{"compound": "reaction Mo((CH3)3CN)2Cl2* → Mo(CH3C(CH2)(CH3)N)((CH3)3CN)Cl2* + H* on Mo(110) precovered with 9.1 CO per nm²", "system": "1.75 nm² surface supercell", "method": "optB88-vdW//rev-vdW-DF2", "remark": "the same calculation in rev-vdW-DF2 missed its lab check on clean surfaces' barriers; the surface itself rearranges; the layer rearranges into a higher form than its reference, and a lower one may exist", "ΔE_a,app (covered − clean), with gas-phase reference states [eV]": 3.23}
{"compound": "NH3* → NH2* + H* step on rhodium(111) carrying 2.5 preadsorbed N,N'-dimethylacetamidinate (Me-amd) ligands per nm²", "system": "1.57 nm² cell, Me-amd: N,N'-dimethylacetamidinate", "method": "RPBE//rev-vdW-DF2", "remark": "the clean surface's cell may differ in width", "ΔE_a,app (covered − clean), with gas-phase reference states [eV]": 0.26}
{"compound": "the reaction Ru(Me-amd)2(CO)2* → Ru(Me-amd)(CO)2* + Me-amd* on Ru(0001) precovered with 10.1 H per nm²", "system": "1.59 nm² cell, Me-amd: N,N'-dimethylacetamidinate", "method": "optB88-vdW//rev-vdW-DF2", "remark": "the same calculation in rev-vdW-DF2 missed its lab check on clean surfaces' barriers; the search may have missed a lower arrangement of the layer; the clean surface was searched harder than the layer; it binds differently on the clean surface", "ΔE_a,app (covered − clean), with gas-phase reference states [eV]": 1.16}
{"compound": "N2H4* → 2 NH2* on Cp-precovered Ir(211) (1.6 Cp/nm²)", "system": "1.82 nm² surface supercell", "method": "RPBE//rev-vdW-DF2", "remark": "the clean surface's cell may differ in width", "ΔE_a,app (covered − clean), with gas-phase reference states [eV]": 0.47}